{"formula": "monoclinic La₂O₆S", "sg": "C2/c, #15", "case": "(201̄) facet", "xc": "r2SCAN+rVV10", "semilocal electron affinity [eV]": 1.27, "semilocal ionisation energy [eV]": 6.55}
{"formula": "HfNiSn half-Heusler", "case": "(111) facet", "xc": "r2SCAN+rVV10", "remark": "from the mean of two faces 0.8 eV apart; about 0.5 eV more on a face of like energy", "semilocal electron affinity [eV]": 3.64, "semilocal ionisation energy [eV]": 4.15}
{"formula": "monoclinic Cs₂F₄O₂Te", "sg": "C2/m, #12", "case": "(001) facet", "xc": "r2SCAN+rVV10", "remark": "about 0.9 eV more on a face of like energy", "semilocal electron affinity [eV]": 2.22, "semilocal ionisation energy [eV]": 6.17}
{"formula": "ZnInPS", "sg": "R3m", "case": "(11-20) surface", "xc": "r2SCAN+rVV10", "semilocal electron affinity [eV]": 4.13, "semilocal ionisation energy [eV]": 5.39}